With PBEsol on rescaled r2SCAN geometries, we obtain for cleavage through a sheet of Fe on Co sites in the (111) plane of CoSi2 (space group Fm-3m) (fluorite-type structure, 2.05 Fe per nm² or 1 per 4 primitive cells of the plane, neutral cell, cut between atomic planes 1.53 Å apart, with Si outermost on both sides) (remark: not checked against measurements; may be of another magnetic state) a change in the relaxed work of separation per Fe atom (its segregation energy from the crystal to the new surface, negative if it embrittles) of 0.01 eV, a relative change in the relaxed work of separation (from the pure crystal's) of 0.1 % and a relaxed work of separation (both faces together) of 3.42 J/m².